DFT results

1. GaAlNP [Cm]: DFT-PBEsol lattice constant a 12.80 Å, lattice constant b 3.487 Å, lattice constant c 6.039 Å, density 3.931 g/cm³, mean distance to the nearest neighbour 2.053 Å, β of the conventional cell 117.4 °
2. NbSn2S5Se [P3m1]: r²SCAN+D3(BJ) lattice constant a 3.598 Å, lattice constant c 17.84 Å, density 4.731 g/cm³, mean distance to the nearest neighbour 2.552 Å